DFT results

Ni2Al3 [P-3m1], calcium diffusion via vacancies, replacing aluminum, with an aluminum-site vacancy as its partner / PBEsol on r2SCAN geometries (remark: not checked against measurements; the host rearranges differently round the pair and the lone vacancy) / solute-vacancy binding energy (positive if they attract) 2.25 eV
hydroxylated (101) face of α-cristobalite SiO2 with 4.9 OH nm⁻² present as single silanols, band of the O-H stretch of weakly hydrogen-bonded OH bonded to Si (the higher in wavenumber of 2 such; 2 modes per cell) at the reacting site before the step O-H* + Hf(OEt)4 → O-Hf(OEt)3* + EtOH, computational cell 1.6 nm² in area / GGA-PBEsol / mean length of the stretching bonds 0.979 Å